Calculated properties

At the ωB97X-D3(BJ) level, the complex of Al(N(CH<sub>3</sub>)<sub>2</sub>)2(NH<sub>2</sub>NH) with HN(CH<sub>3</sub>)<sub>2</sub> formed in the gas-phase protolysis of Al(N(CH<sub>3</sub>)<sub>2</sub>)3 by N<sub>2</sub>H<sub>4</sub> (calculated as a singlet) shows a d(H–N) for the bond formed by the reaction of 1.03 Å and a H-N Mayer bond order (bond formed by the reaction) of 0.90.
At the ωB97X-D3(BJ) level, the complex of Nb(N(CH<sub>3</sub>)<sub>2</sub>)4(CH<sub>3</sub>O) with HN(CH<sub>3</sub>)<sub>2</sub> formed in the gas-phase protolysis of Nb(N(CH<sub>3</sub>)<sub>2</sub>)5 by CH<sub>3</sub>OH (calculated as a singlet) shows a d(H–N) for the bond formed by the reaction of 1.02 Å and a H-N Mayer bond order (bond formed by the reaction) of 0.93.
At the ωB97X-D3(BJ) level, the product complex of the gas-phase protolysis Ir(Me-amd)(CO)2 + HI → IrI(CO)2 + HMe-amd (singlet; HMe-amd: N,N'-dimethylacetamidine, Me-amd: N,N'-dimethylacetamidinate) shows a d(H–N) for the bond formed by the reaction of 1.01 Å and a H-N Mayer bond order (bond formed by the reaction) of 0.93.